{"compound": "ZnAgCuSiS4", "space_group": "I-4", "method": "HSE06", "mixing enthalpy with respect to I-4 Cu2ZnSiS4 and I-4 Ag2ZnSiS4 [meV/atom]": -0.901}